Calculated properties

Sc3Cu4Ge2 (space group P-62m, No. 189), spin-restricted by r²SCAN → bulk elastic modulus 114 GPa
CoBe3 (space group Pm-3m, No. 221) by r²SCAN → bulk elastic modulus 155 GPa
CaRu2Os2B4 (space group P-4, No. 81) by GGA-PBE → bulk elastic modulus 227 GPa
FeSi-type PtAl by r²SCAN → bulk elastic modulus 204 GPa
NaGdSe2 (space group R-3m) by r²SCAN → bulk elastic modulus 41 GPa
TiTa3B2N2 (space group Amm2) by r²SCAN → bulk elastic modulus 308 GPa
LiAl2RuO6 (space group R3) by r²SCAN → bulk elastic modulus 196 GPa
ScPtBe (space group P63/mmc, No. 194), spin-restricted by r²SCAN → bulk elastic modulus 124 GPa
BaCo2Si2 (space group I4/mmm, No. 139) by r²SCAN → bulk elastic modulus 78 GPa
Heusler ScPd2In (space group Fm-3m) by r²SCAN → bulk elastic modulus 133 GPa
BiIn2Te2 (space group P-3m1, No. 164) by r2SCAN+rVV10 → bulk elastic modulus 23 GPa
CaBeB (space group P63/mmc) by r²SCAN → bulk elastic modulus 78 GPa
BaSrTi2O6 (space group Fm-3m) by r²SCAN → bulk elastic modulus 185 GPa
KRe3O2N4 (space group Cm) by r2SCAN+rVV10 → bulk elastic modulus 106 GPa
Li3Ni4PtGa2 (space group R-3m, No. 166) by r²SCAN → bulk elastic modulus 132 GPa
PtBi2 (space group P31m) by r²SCAN → bulk elastic modulus 43 GPa
NiBe5 (space group F-43m, No. 216) by GGA-PBE → bulk elastic modulus 144 GPa
Zr4Sb2H (space group I4mm, No. 107) by r²SCAN → bulk elastic modulus 118 GPa
LuTiSn (space group I4/mmm, No. 139) by r²SCAN → bulk elastic modulus 83 GPa
Zr2N (space group P42/mnm) by r²SCAN → bulk elastic modulus 184 GPa
LiMgAg3Al (space group I4/mmm, No. 139) by r²SCAN → bulk elastic modulus 77 GPa
Na2Ti2TeO8 (space group C2/m, No. 12) by r2SCAN+rVV10 → bulk elastic modulus 84 GPa
BeSO4 (space group I-4) by GGA-PBE → bulk elastic modulus 33 GPa
CaB2O4-I, spin-restricted by r2SCAN+rVV10 → bulk elastic modulus 88 GPa
TiMnP (space group P-62m, No. 189) by GGA-PBE → bulk elastic modulus 198 GPa
Ca2Rh2In (space group P4/mbm, No. 127) by r²SCAN → bulk elastic modulus 79 GPa
Ta4MoSb2 (space group I4/mmm, No. 139) by r²SCAN → bulk elastic modulus 187 GPa
Ta2ReCo (space group Fm-3m, No. 225) by r²SCAN → bulk elastic modulus 250 GPa
UPdGa5 (space group P4/mmm, No. 123) by r²SCAN → bulk elastic modulus 99 GPa
HfTaIr4B4 (space group P1, No. 1) by r²SCAN → bulk elastic modulus 294 GPa
SmCuP2 (space group I4/mmm, No. 139) by GGA-PBE → bulk elastic modulus 103 GPa
ReCoNi4 (space group P-6) by r²SCAN → bulk elastic modulus 249 GPa